Calculated properties

1. Br5CaClGa2 (P212121, No. 19): r2SCAN+rVV10 energy of formation -1.4 eV/atom
2. Na2MgSiS4 (Pc): GGA-PBEsol energy of formation -1.1 eV/atom